Computed values

- N_O in a-Ga2O3, at an O site with original Ga–O bond lengths of 1.83, 1.90 and 1.93 Å: HSE06 (remark: a learned potential made the glass; not checked against measurements, and a related check on crystals missed; a single hole may be bound too weakly; one site in one model) transition level below conduction band (+1/0) 1.71 eV, transition level below conduction band (0/-1) 1.38 eV, transition level above valence band (+1/0) 1.73 eV, transition level above valence band (0/-1) 2.06 eV
- gaseous SiCl4, name: silicon tetrachloride: ωB97X-D3(BJ) Si-Cl distance (center to ligand) 2.017 Å, smallest Cl-Si-Cl angle 109 degrees, largest Cl-Si-Cl angle 110 degrees